With r2SCAN meta-GGA, we obtain for the (100) surface of BaCu2O2 (I41/amd) an ionization energy of 3.4 eV.
Calculations on Cs3GaNb4W4O24 (No. 1) with r²SCAN+U yield a shear modulus of 48 GPa and a Young's modulus of 125 GPa.
With r²SCAN+rVV10, we obtain for NpB6O12 (P1) a calculated band gap of 1.1 eV.
With r²SCAN+rVV10, we obtain for rock-salt SnS (Fm-3m) a density of 5.15 g/cm³, a cohesive energy of 3.67 eV/atom and a states at Fermi level of 0.013 per eV per atom. In the lab, SnS (Pnma) shows a cohesive energy of 682 kJ/mol (heats of formation). In the lab, SnS (herzenbergite, Pnma) shows a density of 5.2 g/cm³ (from X-ray cell).
With r²SCAN+rVV10, we obtain for the (010) facet of MgIn2SnN4 (No. 31) (remark: on (010), O nearest to In, H to N) a barrier to splitting adsorbed H2O in the try's functional of 0.01 eV and a transition-state energy for splitting H2O in the try's functional of -0.87 eV.
With r2SCAN meta-GGA, we obtain for the (0001) facet of Hf3C2S (No. 194) a surface energy of 1.5 J/m2.
Calculations on the (11-1) surface of NiPd3Cu2In2 (C2/m) (no spin) with r2SCAN meta-GGA yield a surface energy of 1.3 J/m2.
With r²SCANh, we obtain for Na6WN4 (No. 186) a volume of 15 Å³/atom.
Calculations on Ga2Al2GeSb2Te (No. 16) with r²SCAN+rVV10 yield a volume of 28 Å³/atom.
With r2SCAN meta-GGA, we obtain for KHf3N4 (R3m) a calculated band gap of 0.0 eV.
With r²SCAN+rVV10, we obtain for the (110) surface of HfPtSn (F-43m) a surface energy of 2.2 J/m2.
With r2SCAN meta-GGA, we obtain for ThSiSe (I4/mmm) a mean surface energy of the equilibrium shape of 0.64 J/m², a share of the equilibrium shape on its main form of face of 56 %, a flatness of the equilibrium shape of 2.72, an elongation of the equilibrium shape of 1, a sphericity of the equilibrium shape of 0.78 and a formation energy of a 5 nm particle of -1.203 eV per atom.